[PET-OMat-S (machine-learned potential)] HfNiPdSn in F-43m, cubic: mixing energy relative to HfPd2Sn and HfNi2Sn in the Fm-3m structure = 34.24 meV/atom
[hybrid DFT (HSE06)] (101)-oriented AgZr5 surface in P4/mmm, tetragonal, 6.1 Å film: calculated band gap = 0.00 eV
[DFT (PBEsol)] (100)-oriented Co2SnZr2 surface in Cmmm, orthorhombic, 7.7 Å film: electron work function = 3.98 eV
[hybrid DFT (HSE06)] barium fluosilicate in Fm-3m, cubic, neutral barium self-interstitial (Ba_{i}), 32-atom cell: calculated largest Eg near the Fermi energy = 7.794 eV, calculated energy of the lowest unoccupied state relative to the highest occupied state = 1.250 eV
[hybrid DFT (HSE06)] Sc4SnGeSe2 in P2/m: calculated band gap = 0.00 eV
[DFT (r2SCAN)] CsCuNaP in P21/m, monoclinic, tin on the phosphorus site (Sn_{P}), 1 in 8: cell length a = 6.614 angstrom, lattice constant b = 5.342 angstrom, unit-cell parameter c = 6.745 angstrom, mean distance between the dopant and its 2 nearest neighbours = 2.515 angstrom, relative change in volume per atom = 3.285 %
[hybrid DFT (HSE06)] (010)-oriented GePtSb surface in P21/c, monoclinic, 6.4 Å film: E_vac − E_CBM = 4.34 eV
[PET-OMAD-S (machine-learned potential)] P3Ti5 in P63/mcm, hexagonal, neutral titanium-site vacancy (V_{Ti}) (8-fold site), 32-atom cell, P-rich: E_f = -0.24 eV